DFT results

| compound | symmetry | case | theory | net unpaired spin on all carbon atoms combined [electrons] | net unpaired spin on all nitrogen atoms combined [electrons] | net unpaired spin on all silicon atoms combined [electrons] |
|---|---|---|---|---|---|---|
| 3C-SiC | No. 216 | complex formed by a nitrogen atom occupying a carbon lattice site and a vacancy on the carbon sublattice, 3C polytype, charge 0, spin 1/2, about Cs symmetry | DD-PBE0 on HSE06 geometries | 0.36 | -0.01 | 0.65 |